| compound | symmetry | theory | energy of formation [eV per atom] |
|---|---|---|---|
| monoclinic Sr3Au4Si2 | C2/m | r2SCAN | -0.73 |
| monoclinic CsCaAsO4 | P2_1/m | r2SCAN | -2.25 |
| orthorhombic CaLaAg3 | Cmcm | r2SCAN | -0.28 |
| monoclinic Sr2AgZnN | P2_1/m | r2SCAN | -0.44 |
| monoclinic KMnSn3O8 | Cm | r2SCAN+U | -1.96 |
| monoclinic Zr3CN2 | C2/c | r2SCAN | -1.68 |
| tetragonal V5Mo2Al | I4/mmm | r2SCAN | -0.16 |
| NbPdPtAl | P4mm | r2SCAN | -0.75 |